Calculated properties

[r²SCAN ΔSCF on r²SCAN+rVV10 geometries] dried amorphous SiO2 substrate with exposed, strained silicon sites and 1.4 × 10¹⁴ free OH groups per cm², C atom (in C2H4O; bonded to H, O and C, and to O of the surface) of reacted MeCHO (inserted into a surface Si-O bond), at a coverage of 0.69/nm² (remark: its lab check passed, but had no case like this; one small patch, and a learned potential made the glass; the surface is metastable, as it has a lower form; other products may be lower): C 1s XPS binding energy referred to the vacuum level of the surface before adsorption and calibrated to a single measured peak = 293.93 eV